When the point defect Fe_Al in aluminium antimonide (neutral, 5 unpaired electrons) is calculated with DFT (r2SCAN), the displacement of Fe from the lattice site is 0.00 Å.